Compound & Symmetry & Case & Theory & Remark & Electronic DOS in a window of about ±0.4 eV centered on the Fermi energy [states/eV per atom] \\
\hline
Nb₂WCN₂ & Amm2, no. 38 & - & DFT-PBEsol & - & 0.174 \\
Ba-Hg compound BaHg & Pm3̄m, no. 221 & neutral V_Hg, 32 atoms/cell & DFT (r2SCAN) & - & 0.798 \\
face-centered cubic Ir & - & neutral Nᵢ, 27 atoms/cell & DFT-PBEsol & - & 0.933 \\
NbWS2Se2 & P-6m2 & - & r2SCAN+SOC & - & 0.393 \\
Ti-W-Rh compound TiWRh₂ & P4/mmm, no. 123 & Mo_W, 25% Mo-doped & SCAN & - & 0.779 \\
Ge2SiC & P3m1 & neutral C interstitial, 36-atom cell & DFT-PBE & - & 0.235 \\
1T-TaSe₂ & - & P_Se, doped with 5.56% phosphorus and biaxially strained by -3% in the (0001) plane & rev-vdW-DF2 & - & 0.396 \\
Ag-In-Sn compound Ag₆InSn & P4/mmm, no. 123 & neutral V_Ag (next to 8 Ag and 4 Sn), 32 atoms/cell & DFT-PBE & doubtful & 0.286 \\
Pd-Cu compound PdCu₇ & Pmmm, no. 47 & - & TPSS & - & 0.294 \\
Ti₃Mo₃C₂P₄ & P3̄m1, no. 164 & neutral P_C, 48 atoms/cell & DFT (r2SCAN) & - & 0.413 \\
C16 Zr₂Fe & - & - & DFT (LDA) & - & 1.099 \\
ZrSiC₂ & Pmc2₁, no. 26 & neutral C_Si, 32 atoms/cell & DFT-PBE & - & 0.055 \\
titanium tantalum niobium carbide (TiTa₂NbC₄) & R3m, no. 160 & neutral V_Ta (site 2 of 2), 32 atoms/cell & DFT-PBE & - & 0.271 \\
ScAgGe & P31m & - & DFT-PBEsol & - & 0.253 \\
titanium manganese boride (TiMnB) & Fmmm, no. 69 & - & revTPSS & - & 0.812 \\
rock-salt YS & Fm-3m & - & DFT (LDA) & - & 0.472 \\